Simulation summary

compound	space group	system	theory	remark	result
4H-SiC	P6₃mc	C self-interstitial adjacent to interstitial O, total spin moment of 0 μB in the 0 charge state and 1 μB in the -1 charge state, with a metastable structure in the 0 charge state	r²SCAN	such barriers missed their lab check, and real ones can be far lower	classical capture barrier from the configuration-coordinate curves (electron capture at charge 0) 0.28 eV; Marcus capture barrier (electron capture at charge 0) 0.27 eV; classical capture barrier from the configuration-coordinate curves (hole capture at charge -1) 0.77 eV; Marcus capture barrier (hole capture at charge -1) 0.62 eV
m-HfO₂	-	Ca-on-Hf substitution adjacent to the O vacancy, O site with 3 Hf ligands, mean bond length 2.08 Å, net spin moment 0 μB when the charge is 0 and 1 μB when it is -1, metastable geometry at charge -1	r²SCAN	such barriers missed their lab check, and real ones can be far lower	classical capture barrier from the configuration-coordinate curves (electron capture at charge 0) 0.01 eV; Marcus capture barrier (electron capture at charge 0) 0.01 eV
β-Si3N4	P63/m	interstitial Ta, net spin 1 μB at charge 0 and 0 μB at charge -1, in a metastable form at charge -1	HISS	one charge is never the lowest (negative U); such barriers missed their lab check, and real ones can be far lower	classical capture barrier from the configuration-coordinate curves (electron capture at charge 0) 0.01 eV; Marcus capture barrier (electron capture at charge 0) 0.01 eV